When BiAsO₄ (P2₁/m, no. 11) is calculated with r2SCAN+rVV10, the shear elastic modulus is 31 GPa and the E-modulus is 79 GPa. When MnCo₂NiAg₄O₈ (P2/m, no. 10) is calculated with r2SCAN+U, the shear elastic modulus is 51 GPa and the E-modulus is 138 GPa. When BiAu₃Y₃Sb₃ (R3c, no. 161) is calculated with r2SCAN+rVV10, the shear elastic modulus is 44 GPa and the E-modulus is 112 GPa. We ran r2SCAN+U on Ni₉MgGe₂AsO₁₆ (R3̄m, no. 166) and found that its shear elastic modulus is 72 GPa and its E-modulus is 192 GPa. When CsScTe2 (R-3m) is calculated with r2SCAN+rVV10, the shear elastic modulus is 20 GPa and the E-modulus is 50 GPa. We ran r²SCAN on Cs6Cr7Te10 (Amm2) and found that its shear elastic modulus is 8 GPa and its E-modulus is 20 GPa. We ran r²SCAN on Cu₁₂Li₃Si₄ (I4̄3d, no. 220) and found that its shear elastic modulus is 59 GPa and its E-modulus is 154 GPa. We ran r²SCAN on Re₂TaTi (Fm3̄m, no. 225) and found that its shear elastic modulus is 124 GPa and its E-modulus is 322 GPa. We ran r²SCAN on ScSnS3 (C2/m) and found that its shear elastic modulus is 28 GPa and its E-modulus is 68 GPa. We ran r²SCAN on Li2La2Y4Ga (I4/mmm) and found that its shear elastic modulus is 23 GPa and its E-modulus is 56 GPa. We ran r²SCAN on CoBe₃Se₄ (I4̄2m, no. 121) and found that its shear elastic modulus is 46 GPa and its E-modulus is 114 GPa. We ran r²SCAN on AcTiO3 (Pm-3m) and found that its shear elastic modulus is 78 GPa and its E-modulus is 205 GPa.